First-principles data

LaScBiAlO6 (No. 146) / r²SCANh (remark: doubtful: it includes the strain energy of another functional's geometry) / ΔE_mix vs. R3 Sc2BiAlO6 and R3 La2BiAlO6: 51.04 meV atom⁻¹